{"compound": "hexagonal BaCdOPo", "space_group": "P6₃mc", "system": "ε_biax = +2.25% in the (101̄0) plane, all other strains zero", "method": "DFT-PBEsol", "elastic strain energy [meV atom⁻¹]": 7.157, "mean in-plane stress σ_∥ (positive = tensile) [GPa]": 1.674}